Relaxed structures from a DFT study of the gas-phase protolysis WOF4 + CH3SH → WO(CH3S)F3 + HF

They can include metastable forms and fragments. Learned potentials proposed many of the starting structures.

A free molecule (1 C, 3 F, 3 H, 1 O, 1 S and 1 W atoms, singlet), relaxed in ωB97X-D3(BJ):
10
pbc="F F F"
W -1.255 0.648 -0.287
C 1.574 -0.876 0.304
H 1.882 -0.47 -0.668
H 1.766 -0.142 1.096
H 2.137 -1.797 0.506
S -0.179 -1.337 0.285
F -2.707 -0.478 -0.545
F -2.475 1.829 0.487
F 0.06 1.557 0.666
O -0.802 1.066 -1.843

The reactants' complex (1 C, 4 F, 4 H, 1 O, 1 S and 1 W atoms, singlet), relaxed in ωB97X-D3(BJ):
12
pbc="F F F"
W -0.306 -0.728 1.481
F 1.407 -0.595 2.188
F -1.752 -0.416 0.336
F 0.394 -1.844 0.159
F -0.721 0.879 2.329
O -0.991 -1.842 2.525
C 0.385 0.453 -1.898
H 1.069 -0.389 -2.057
H -0.648 0.085 -1.899
H 0.538 1.205 -2.682
S 0.808 1.146 -0.287
H -0.184 2.047 -0.194
